1. In2Ga4TeS3Se2 (space group Cm), +1.5% shear strain between [010] and [001]: r2SCAN+D3(BJ) harmonic mean of the directional hole effective masses 0.830 m0, strain energy E_s 0.172 meV/atom, shear stress τ 0.146 GPa
2. LiGaSTe (space group Cc): DFT-r2SCAN θ_D from elastic constants 246.6 K
3. MgCuZn₂Se₄ (space group I-42m): PET-OMat-S (machine-learned potential) mean atomic volume 23.7 Å³ per atom
4. HfV3Co4Si4 (space group Pm): DFT-r2SCAN unit-cell parameter a 6.041 Å, b 3.594 Å, c-axis length 6.842 Å, crystal density 7.595 g/cm^3, nearest-neighbor distance averaged over all atoms 2.336 Å, angle β between the conventional lattice vectors a and c 90.69 °
5. CeCuCd (space group P-62m): HSE12s (remark: doubtful) magnetization M 0.43 Bohr magnetons per atom
6. LiBi2NbSe6 (space group C2/m): DFT-HSE06 calculated minimum direct band gap 0.978 eV
7. LuHI₂ (space group P6₃/mmc): HSE12s m_e* 0.57 m0
8. CsCl-type CoSi (space group Pm-3m), magnetic moments reversed on every other (111) plane: rVV10 average DOS within approximately ±0.4 eV of the Fermi level 0.939 states/eV per atom, largest local spin magnetic moment μ_spin 0.000 μ_B, ΔE vs. the FM-initialized calculation 24.47 meV per Co atom
9. TaTiSi₄ (space group P2/c): OFR2 average DOS within approximately ±0.4 eV of the Fermi level 0.289 states/eV per atom
10. In₄Al₃N₂As₅ (space group R3m): DFT-r2SCAN average DOS within approximately ±0.4 eV of the Fermi level 0.079 states/eV per atom
11. SnBiS (space group C2/m), at 1.5 GPa: vdW-DF-cx mean atomic volume 28.9 Å³ per atom
12. Ni₅B₂ (space group Cmmm), ISPIN = 1: DFT (LDA) average DOS within approximately ±0.4 eV of the Fermi level 0.997 states/eV per atom